Computed values

Rh2CdIn [P4/mmm] / SCAN+rVV10 / density of states within about 0.2 eV of the Fermi level 0.337 states/eV per atom / mean Fermi velocity 6.044 10⁵ m/s
Zn2SiGePAs3 [#1] / HSE06 / calculated band gap 1.61 eV